{"compound": "Y2Ag2MgGa2", "space_group": "P-1", "system": "C2/m order", "method": "DFT (LDA)", "mean density of states in a window of roughly ±0.4 eV centred on EF [states/eV per atom]": 0.577}
{"compound": "Zr8Pt4Zn3Hg", "space_group": "Immm", "method": "DFT (PBEsol)", "mean density of states in a window of roughly ±0.4 eV centred on EF [states/eV per atom]": 0.960}
{"compound": "Zr₃MoSe₂Te₆", "space_group": "No. 10", "method": "rev-vdW-DF2", "mean density of states in a window of roughly ±0.4 eV centred on EF [states/eV per atom]": 0.563}
{"compound": "CaCu₂O₃", "space_group": "No. 59", "system": "[100] axis strained uniaxially by +1.5%", "method": "optB88-vdW", "mean density of states in a window of roughly ±0.4 eV centred on EF [states/eV per atom]": 0.306, "elastic strain energy [meV per atom]": 1.287, "longitudinal stress in uniaxial tension (+) or compression (−) [GPa]": 1.923}
{"compound": "Hf4AlC3", "space_group": "P63/mmc", "method": "LAK", "mean density of states in a window of roughly ±0.4 eV centred on EF [states/eV per atom]": 0.200}
{"compound": "TaNb₂Cu₂Al₇", "space_group": "No. 8", "method": "vdW-DF3-opt1", "mean density of states in a window of roughly ±0.4 eV centred on EF [states/eV per atom]": 0.543}
{"compound": "Mo₄ReS₉Te", "space_group": "No. 8", "method": "rVV10", "mean density of states in a window of roughly ±0.4 eV centred on EF [states/eV per atom]": 0.495, "spin polarization near the Fermi level [%]": 4.72, "maximum local spin moment [μB]": 0.288}
{"compound": "In2B4PSb5", "space_group": "Cm", "method": "DFT (PBEsol)", "mean density of states in a window of roughly ±0.4 eV centred on EF [states/eV per atom]": 0.203}